* amorphous HfO2 with 6.7 OH per 100 Å² of surface, reaction O-H* + Hf(MeCp)2Me2 → O-Hf(MeCp)2Me* + CH4 (Hf(MeCp)2Me2 = dimethylbis(methylcyclopentadienyl)hafnium) at a full inhibitor layer of bis(dimethylamino)dimethylsilane (bound by SiMe2(NMe2)2 + H* → SiC4H12N* + C2H7N; 1.7 per nm²), lateral cell area: 1.19 nm²: optB88-vdW//r2SCAN+rVV10 (remark: not checked against measurements; one patch of a glass that a learned potential made) transition-state energy relative to the separated reactants 0.86 eV, E_TS(inhibited) − E_TS(uninhibited), each at its best site 1.45 eV, adsorbed-product state energy with respect to the isolated reactants -1.79 eV, reaction energy to the fully separated products, referenced to the separated reactants -1.45 eV
* gaseous PH(NMe2), name: (dimethylamido)hydridophosphorus: ωB97M-V//ωB97X-D3(BJ) P 3p AO contribution to the ionized MO (vertical ionization) 69 %, N 2p AO contribution to the ionized MO (vertical ionization) 24 %, H 1s AO contribution to the ionized MO (vertical ionization) 4 %, √⟨r²⟩ of the orbital emptied upon vertical ionization 1.7 Å
* NH3 adsorbed on a-Si2N2O (1.7 NH2 nm⁻², 3.4 OH nm⁻², 3.4 NH nm⁻²), molecular adsorption, coverage 0.85 nm⁻²: ωB97M-V//r2SCAN+rVV10 (remark: not checked against measurements; one small patch, and a learned potential made the glass; the surface is metastable, as it has a lower form) ΔE_ads (negative means binding) -0.62 eV
* Σ27 (552)[1-10] symmetric tilt grain boundary in fcc Rh: DFT (r2SCAN) (remark: this method missed its lab check) interfacial energy of the grain boundary 1.349 J/m^2, excess volume per area, ΔV/A 0.28 Å
* hydrogen interstitial near the interface of nitrided SiO2 on polar 4H-SiC surfaces, 1.1 Å into the a-SiO2 film from interface 1 (Si-polar 4H-SiC(0001) in contact with nitrided SiO2), 1-fold C-coordinated at charge +2, 1-fold Si-coordinated at charge -1: HISS (remark: one site in one model; the same calculation in HSE06 missed its lab check) Fermi level above the 4H-SiC VBM at which charge states +1 and 0 have equal formation energy 2.10 eV, Fermi level above the 4H-SiC VBM at which charge states 0 and -1 have equal formation energy 2.65 eV
* zinc-blende BP in F-43m, interstitial Cr, neutral, 1e20 defects/cm³: r2SCAN + T-matrix and Boltzmann transport (remark: this method missed its lab check) mean phonon relaxation rate due to defect scattering at 1.5 THz 0.13 ns⁻¹, mean phonon relaxation rate due to defect scattering at 2 THz 0.43 ns⁻¹, mean phonon relaxation rate due to defect scattering at 3 THz 2.4 ns⁻¹, mean phonon relaxation rate due to defect scattering at 4 THz 9.3 ns⁻¹, mean phonon relaxation rate due to defect scattering at 6 THz 110 ns⁻¹, mean phonon relaxation rate due to defect scattering at 8 THz 230 ns⁻¹
* 4H-carborundum, P–vacancy complex (P_C–V_C), 4H polytype, charge 0, spin 1/2, on the hexagonal site of C and the quasi-cubic site of C, about Cs symmetry, nucleus: Si with 4 C at 1.88 to 1.90 Å, 3.11 Å from the atom with the most spin, mean of 2 alike: hybrid DFT (HSE06) (remark: this charge is never the stable one) net spin within the atom's Voronoi cell 0.013 electrons, local s-channel spin population (PAW-sphere projection) 0.001 electrons, local p-channel spin population (PAW-sphere projection) 0.005 electrons, d-orbital spin population in the atom's PAW sphere 0.004 electrons
* LiIrIn2 in Fm-3m, no. 225, r2SCAN-optimized geometry: LAK + Boltzmann transport with a constant mean free path (remark: the same calculation in r2SCAN missed its lab check) ordinary R_H at 295 K (low-field limit, negative if electron-like) 0.707 ×10⁻¹⁰ m³/C